a dielectric-dependent hybrid+SOC gives the KTaO3/BaSnxTi1−xO3 (x = 0.75) interface (substrate: KNbO3(001)) (remark: this method failed a lab check: barrier for electrons) an electron barrier from the first layer into the second of 0.604 eV.
HSE06+SOC gives InP/In0.5625Ga0.4375As on InP(110) an electron barrier from the first layer into the second of -0.321 eV, a hole barrier from the first layer into the second of -0.455 eV, a computed first layer's gap of 1.38 eV and a computed second layer's gap of 0.608 eV.
a dielectric-dependent hybrid+SOC gives the β-Ga2O3/β-Al0.75In0.5Ga0.75O3 interface (substrate: β-Ga2O3(010)) an electron barrier from the first layer into the second of -0.0275 eV, a computed first layer's gap of 5.04 eV and a computed second layer's gap of 4.96 eV.
HSE06+SOC gives the ZnO/Mg0.375Cd0.0625Zn0.5625O interface (substrate: ZnO(0001)) an electron barrier from the first layer into the second of 0.307 eV, a computed first layer's gap of 2.47 eV and a computed second layer's gap of 3.10 eV.
a dielectric-dependent hybrid+SOC gives the PbSnxTi1−xO3 (x = 0.5)/KxNa1−xSbO3 (x = 0.5) interface (substrate: K0.5Na0.5SbO3(001)) (remark: this method failed a lab check: barrier for electrons) an electron barrier from the first layer into the second of -2.02 eV.
HSE06+SOC predicts that In0.625Al0.375As/Al0.6875Ga0.3125As0.5625Sb0.4375 on InP(001) has an electron barrier from the first layer into the second of 0.627 eV, a hole barrier from the first layer into the second of -0.250 eV, a computed first layer's gap of 1.15 eV and a computed second layer's gap of 1.53 eV.
a dielectric-dependent hybrid+SOC predicts that the β-Al1.25In0.25Ga0.5O3/β-AlGaO3 interface (substrate: β-Ga2O3(001)) has an electron barrier from the first layer into the second of 0.226 eV, a computed first layer's gap of 5.92 eV and a computed second layer's gap of 6.04 eV.
HSE06+SOC predicts that the In0.5625Ga0.4375As0.1875P0.8125/In0.875Ga0.125As0.8125P0.1875 interface (substrate: InP(001)) has an electron barrier from the first layer into the second of -0.436 eV, a hole barrier from the first layer into the second of -0.227 eV, a computed first layer's gap of 1.21 eV and a computed second layer's gap of 0.551 eV.
HSE06+SOC gives Zn0.375Cd0.625Se/Zn0.5625Cd0.0625Mg0.375S0.625Se0.1875Te0.1875 on InP(001) an electron barrier from the first layer into the second of 0.823 eV, a hole barrier from the first layer into the second of 0.0747 eV, a computed first layer's gap of 1.62 eV and a computed second layer's gap of 2.52 eV.
HSE06+SOC gives GaAs0.375P0.625/GaP0.8125Sb0.1875 on AlAs0.25P0.75(001) an electron barrier from the first layer into the second of -0.116 eV, a hole barrier from the first layer into the second of -0.301 eV, a computed first layer's gap of 2.04 eV and a computed second layer's gap of 1.62 eV.
HSE06+SOC gives Al0.5Ga0.5N/GaN on AlN(0001) an electron barrier from the first layer into the second of -0.595 eV, a computed first layer's gap of 4.37 eV and a computed second layer's gap of 3.32 eV.
HSE06+SOC predicts that the In0.75Ga0.25P0.875Sb0.125/InxAl1−xP (x = 0.8125) interface (substrate: InP(001)) has an electron barrier from the first layer into the second of 0.246 eV, a hole barrier from the first layer into the second of 0.371 eV, a computed first layer's gap of 1.06 eV and a computed second layer's gap of 1.68 eV.
HSE06+SOC gives the AlxGa1−xSb (x = 0.5625)/InxGa1−xSb (x = 0.0625) interface (substrate: GaSb(110)) an electron barrier from the first layer into the second of -0.420 eV, a hole barrier from the first layer into the second of -0.266 eV, a computed first layer's gap of 1.20 eV and a computed second layer's gap of 0.510 eV.
HSE06+SOC predicts that the AlSb/Hg0.0625Zn0.8125Cd0.125Te interface (substrate: AlSb(110)) (remark: this method failed a lab check: barrier for electrons) has an electron barrier from the first layer into the second of -0.233 eV.
HSE06+SOC predicts that the AlxGa1−xN (x = 0.4375)/AlxGa1−xN (x = 0.8125) interface (substrate: AlN(0001)) has an electron barrier from the first layer into the second of 0.523 eV, a computed first layer's gap of 4.26 eV and a computed second layer's gap of 5.18 eV.
HSE06+SOC predicts that the ZnSe/MgS1−xSex (x = 0.0625) interface (substrate: ZnSe(001)) has an electron barrier from the first layer into the second of 0.544 eV, a hole barrier from the first layer into the second of 1.48 eV, a computed first layer's gap of 2.32 eV and a computed second layer's gap of 4.35 eV.